Simulation summary

H-terminated Si(001)-(2×1) under −3.0% biaxial strain, reaction H* + H* → H2(g) (recombinative desorption) with one atom from each of two neighbouring top atoms that aren't dimerised (SiH-H and SiH-H), periodic surface cell, 2.22 nm²; r2SCAN+rVV10; zero-point vibrational energy correction to the barrier height: -0.10 eV; zero-point correction to ΔE_rxn, to the separated products: -0.15 eV
CH3N(CH3)CH2C(CH3)O(ads) → CH3N(CH3)CH2C(CH2)O(ads) + H(ads) on Ni-terminated δ-Ni2Si(100) (axes b < a < c); r2SCAN+rVV10//rev-vdW-DF2 (remark: not checked against measurements); ΔrE for separately adsorbed species: -0.18 eV
bare a-Al2O3 surface, Cl atom (bonded to Hf, and to Al of the surface; one of 2 alike) of intact adsorbed HfCl4, at a coverage of 0.90/nm²; r2SCAN+rVV10 (remark: one small patch, and a learned potential made the glass; at best metastable, as a reacted form is lower); d_Cl-Hf: 2.56 angstrom; adsorbate–surface Cl–Al bond length: 2.35 angstrom; height relative to the topmost heavy atom of the surface before adsorption: 1.4 angstrom
Mo (molybdenum) (space group Im-3m), free-standing (110) slab, 1.78 nm thick,, 8 layers of atoms, upper face decorated with ordered nitrogen adatoms (7.1 nm⁻²), J ∥ [001], T = 300 K; PBEsol on rescaled r2SCAN geometries (remark: not checked against measurements); width-normalised Sharvin conductance GSh/W: 21.3 G₀/nm; ballistic conductance normalised to cross-sectional area: 0.933 ×10¹⁵ S/m²; per-area ballistic conductance ratio (G/A)/(G/A)_bulk: 0.711; conductivity relative to bulk at the same constant relaxation time: 0.546; ballistic conductance relative to the clean film along the same crystal direction: 0.662
amorphous InGaZnO4 (cooled at 270 K/ps), H atom (of a hydroxyl; nearest O at 0.977 and 2.14 Å; its O has In at 2.10 Å (which has 6 O), In at 2.13 Å (5 O)) at an O vacancy holding two H (charge +2; as one H on metal and a hydroxyl; the missing O was bonded to 3 Zn; nearest metals Zn at 1.8 Å, Zn at 2.2 Å, Zn at 2.5 Å, Zn at 3.2 Å and In at 3.7 Å); HSE06 on r2SCAN geometries (remark: such values missed their lab check, which had only other elements; a learned potential made the glass); ²H quadrupole coupling C_Q (eQV_zz/h): 0.263 MHz; quadrupole asymmetry parameter η: 0.06
amorphous SiO2 with 4.1 OH/nm², reaction Mo(CO)6 → Mo(CO)5* + CO at a full inhibitor layer of pivalic acid (bound by tBuCOOH + OH* → C5H9O2* + H2O; 2.8 per nm²), simulation cell cross-section 1.45 nm²; ωB97M-V//r2SCAN+rVV10 (remark: not checked against measurements; one patch of a glass that a learned potential made; the slab has a lower form); apparent barrier (transition state vs. separated reactants): 1.24 eV; Ea from the adsorbed state: 1.84 eV; transition-state energy difference between the inhibited and uninhibited surfaces (inhibited − uninhibited, each at its best site): 1.02 eV; reaction energy to the adsorbed products, relative to the separated reactants: 0.78 eV; E(separated products) − E(separated reactants): 1.03 eV
BI2 + Br⁺ + 2e⁻ channel in the electron ionization of gas-phase BBrI2; PBE0-D3(BJ)//ωB97X-D3(BJ) (remark: not checked against measurements); thermochemical reaction threshold ΔE(0 K): 15.88 eV
freestanding (001)-oriented monoclinic HfO2 (P21/c) thin film with a thickness of 6 cation layers, with 2 adsorbed H2O per face in a 26 Å² surface unit cell; r2SCAN+rVV10 (remark: not checked against measurements); average bond distance in metal layer 1 counting inward from the surface (mean of top and bottom): 2.131 angstrom; average bond distance in metal layer 2 counting inward from the surface (mean of top and bottom): 2.123 angstrom; average bond distance in metal layer 3 counting inward from the surface (mean of top and bottom): 2.125 angstrom
AlN (wurtzite), Gd content 16.7% of cation sites, (0001) film, equibiaxial strain +3%, one SQS realization (Al40Gd8N48), lowest unconstrained path found for polarization switching in 48 f.u.; r2SCAN+rVV10 (remark: not checked against measurements); polarisation switching barrier: 53.7 meV per formula unit
aqueous complexation reaction [In(NH3)3(H2O)3]3+ + NH3 = [In(NH3)4(H2O)2]3+ + H2O; ωB97M-V/SMD//B3LYP-D4 with no outer waters (remark: this method missed its lab check; the method's mean absolute error on like measurements is 8.1 log units); log10 of the complex formation constant at 25 °C: 6.2; ΔrG° at 25 °C: -35.2 kJ mol⁻¹
diamond-structure Si (Fd-3m) in which Al replaces 0.781% of the atoms (N_Al = 3.9×10²⁰ cm⁻³), without spin-orbit coupling, periodic arrangement of neutral dopant atoms, undoped bulk r2SCAN cell dimensions; HSE06 on r2SCAN geometries (remark: not checked against measurements); dopant scattering strength for holes 0.23 eV from the band edge at scattering vector 0.50 Å⁻¹, as rms matrix element times cell volume: 54 eV Å³
the gas-phase dissociation B(AsH3)⁺ → B + AsH3⁺; ωB97M-V//ωB97X-D3(BJ) (remark: not checked against measurements); energy of dissociation at 0 K: 3.27 eV
Al/Ni-terminated NiAl(110) with adsorbed CH3C(C)CH2; RPBE//rev-vdW-DF2 (remark: the same calculation in rev-vdW-DF2 missed its lab check); E_f (vs. CH4(g), H2(g)): 5.61 eV
reaction Ta(N(CH3)2)N* → TaN* + N(CH3)2* on N-terminated ε-TaN(10-11); r2SCAN+rVV10//rev-vdW-DF2 (remark: this method puts whole depositions too far uphill); ΔrE for separately adsorbed species: 0.21 eV
OH- and NH-terminated β-Si3N4(0001) (6.0 OH/nm², 6.0 NH/nm²), reaction O-H* + HfCl4 → O-HfCl3* + HCl at a full inhibitor layer of bis(dimethylamino)dimethylsilane (bound by SiMe2(NMe2)2 + H* → SiC4H12N* + C2H7N; 2.0 per nm²), 1.50 nm² surface unit cell, gas-phase pressure of 10 Pa; transition-state theory on HSE06-D3(BJ)//r2SCAN+rVV10 (remark: not checked against measurements; the slab has a lower form; with estimated vibrations); log10 of the net rate per site in s⁻¹ at 150 °C, for this reaction in the absence of competing ones: -6.8; log10 of the net rate per site in s⁻¹ at 250 °C, for this reaction in the absence of competing ones: -5.7; log10 of the net rate per site in s⁻¹ at 350 °C, for this reaction in the absence of competing ones: -5.0
clean Ru(0001) surface, C atom (in C14H16Ru; bonded to 2 C and Ru, and to Ru of the surface) of reacted Ru(EtCp)2 (split into C14H16Ru (on Ru) and 2 × H (on Ru)), at a coverage of 0.99/nm²; PBEsol ΔSCF on r2SCAN+rVV10 geometries (remark: not checked against measurements; other products may be lower); C 1s binding energy shift relative to C bonded to H, 2 C and Ru in gas-phase Ru(EtCp)2 (1.43, 1.43 and 2.18 Å from its heavy neighbors), with the adsorbate-free surface's work function added: -0.47 eV
otherwise H-passivated 4H-SiC(0001) surface with bilayer-high steps, reaction CH3* + H* → CH2* + H2(g) (elimination from an adsorbed fragment; the group's H leaves with the other site's H, and its C atom bonds to that site) at an atom of a step's edge and a top atom bonded to it (C-CH3 and Si-H), periodic surface cell, 2.62 nm²; transition-state theory on r2SCAN+rVV10 (remark: not checked against measurements); base-10 logarithm of the barrier-crossing rate constant in s⁻¹ at 1100 °C: 0.8; base-10 logarithm of the barrier-crossing rate constant in s⁻¹ at 1350 °C: 2.8; base-10 logarithm of the barrier-crossing rate constant in s⁻¹ at 1600 °C: 4.2
gas-phase dissociation V(NEtMe)4⁻ → V(NEtMe)3 + NEtMe⁻; ωB97M-V//ωB97X-D3(BJ) (remark: not checked against measurements); energy of dissociation at 0 K: 2.97 eV
CH2CHC* → CHCHC* + H* on Co/Si-terminated CoSi(100); RPBE//rev-vdW-DF2 (remark: not checked against measurements); ΔrE for separately adsorbed species: 0.27 eV
clean W(110) surface, N atom (in C6H6N; bonded to H and C, and to 2 W of the surface) of the adsorbed product of the step aniline → NHPh* + H* (aniline dissociates at a bond to H), at a coverage of 0.88/nm²; PBEsol ΔSCF on r2SCAN+rVV10 geometries (remark: its lab check passed, but had no case like this; the product may have lower forms); binding energy Eb of the nitrogen 1s level with respect to the Fermi energy after calibration to one experimental line: 398.69 eV
a free-standing (100) film of 6 cation layers cut from polar orthorhombic (Pca21) Hf0.5Zr0.5O2, polar axis c, Hf and Zr in alternate planes, with 2 H2O taken up on each face per 26 Å² cell; one-shot HSE06 on r2SCAN+rVV10 orbitals and geometries (remark: not checked against measurements; sensitive to the arrangement of H; the k-mesh can miss a band edge); ionization energy at the positive polar face: 6.95 eV; ionization energy (IE) at the face with negative polarization charge: 6.86 eV; E_vac − E_CBM at the positive polar face: 1.13 eV; electron affinity (negative polarization face): 1.05 eV; calculated band gap Eg (counting any surface states): 5.82 eV
aqueous [Sn(NH3)(H2O)5]²⁺, distorted pentagonal pyramidal, singlet; B3LYP-D4/C-PCM with no outer waters; Sn–N(NH3) distance: 2.293 angstrom; minimum Sn–O(H2O) bond distance: 2.580 angstrom; longest Sn–O(H2O) bond: 2.626 angstrom
HfO2:Si (Pca2₁, Si on 6.25% of cation sites), uniform cation-plane-crossing switching path through Pbcm (oxygen crosses), (111) film, ε_biax = 0%, one quasirandom Hf30Si2O64 cell; LDA (remark: not checked against measurements); polarisation switching barrier: 195.1 meV per formula unit; relative energy of the reversed state (initial state = 0, dopants not redistributed): 0.2 meV per formula unit; half the switched polarization along c: 79.1 μC/cm2
gaseous Mo(NH2)3⁺, triplet, cation of: triamidomolybdenum; r2SCAN-D4//ωB97X-D3(BJ) (remark: the singlet is spin-contaminated, so the true gap is probably about twice this); singlet energy relative to the triplet (without ZPE): 0.31 eV
the gas-phase reaction [InH]2 → 2 InH; r2SCAN-D4//PBE0-D3(BJ) (remark: not checked against measurements); dissociation enthalpy ΔH at 298 K: 130.4 kJ mol⁻¹
hydroxylated (111) surface of MgO with a bridging OH coverage of 13.1 nm⁻², reacted atomic O (turned into HO2 (with OH from the slab, on Mg)), at a coverage of 1.09/nm²; r2SCAN on r2SCAN+rVV10 geometries (remark: other products may be lower); ΔE_vac relative to the adsorbate-free surface: 0.67 eV
clean (100) surface of TiN, MoCl5 adsorbed on a full inhibitor layer of HCOOH (bound by HCOOH → CHO2* + ½ H2; 5.6 per nm²), less one molecule per cell,, 1.78 nm² surface unit cell, gas-phase pressure of 10 Pa; transition-state theory on rev-vdW-DF2//r2SCAN+rVV10 (remark: not checked against measurements; with estimated vibrations); log10(equilibrium coverage) of the molecularly adsorbed species at 400 °C, as a fraction of sites and with reactions neglected: -0.4
amorphous multicomponent oxide with In, Ga and Zn cations in a mole ratio of 1:3:6, O atom (bonded to 1 In, 1 Ga and 2 Zn; 2.99 Å from the defect) at an O vacancy holding two H (charge +2; as one H on metal and a hydroxyl; the missing O was bonded to 1 In, 1 Ga and 2 Zn; nearest metals Ga at 1.9 Å, Zn at 2.0 Å, Zn at 2.2 Å, In at 3.1 Å and Ga at 3.5 Å); r²SCAN (remark: such values missed their lab check; a learned potential made the glass); oxygen-17 quadrupolar coupling C_Q: -2.21 MHz; quadrupole asymmetry parameter η: 0.82
ZnO (wurtzite), Ca content 33.3% of cation sites, zero stress, one Zn32Ca16O48 special quasirandom structure (SQS), single-domain; r2SCAN+rVV10 (remark: not checked against measurements); piezoelectric coefficient e33: 1.89 C/m2; piezoelectric coefficient e31: -0.67 C/m2; piezoelectric coefficient e15: -0.42 C/m2; e31,f: -2.25 C/m2
gadolinium-doped tetragonal HfO2 (space group P42/nmc) with Gd on 6.25% of its cation sites and compensating vacancies on 1.56% of its O sites, polar-phase (001) in-plane lattice, ε∥ = 0%, this phase in its lowest-energy epitaxial orientation, single quasirandom Hf30Gd2O63 supercell; LDA (remark: not checked against measurements; the tetragonal cell is distorted, and is tetragonal only on average); mean high-frequency relative permittivity: 5.09
Cl⁻ production by DEA to gas-phase SbCl3(OH2) with SbCl2(OH2) as the neutral fragment; ωB97M-V//ωB97X-D3(BJ) (remark: not checked against measurements); thermochemical reaction threshold ΔE(0 K): -0.17 eV
amorphous SiOCN (hydrogen content 11 at.%, cell composition Si40O40N18C10H14), one CO molecule, static, min.-energy site, 1 cell, d(center–nearest atom) = 3.09 Å in pristine glass, min. contact d(C···H) = 2.60 Å; r2SCAN+rVV10 (remark: the glass is a bond-switching model; for the intact gas, which may also react with the glass); largest harmonic wavenumber of the guest species with the host immobilized: 2200 cm^-1; 2nd highest harmonic vibrational wavenumber of the guest in the rigid glass: 130 cm^-1; 3rd highest harmonic frequency of the guest (host atoms fixed): 120 cm^-1; 4th highest harmonic vibrational wavenumber of the guest in the rigid glass: 90 cm^-1; 5th highest harmonic vibrational wavenumber of the guest in the rigid glass: 70 cm^-1; 6th highest harmonic vibrational wavenumber of the guest in the rigid glass: 70 cm^-1